Simulation summary

1. monoclinic hafnium oxide, complex formed by a Mg substitutional on Hf and Li in an interstitial position (Mg$_{\mathrm{Hf}}$–Li$_{\mathrm{i}}$), charge 0, spin 1/2, about C1 symmetry, nucleus: O with 1 Li at 1.97 Å and 3 Hf at 2.08 to 2.25 Å, 2.63 Å from the atom with the most spin: PBEsol on HSE06 geometries (remark: this charge is never the stable one; the sign means little, as η is near 1) quadrupole coupling eQVzz/h of ¹⁷O 1.66 MHz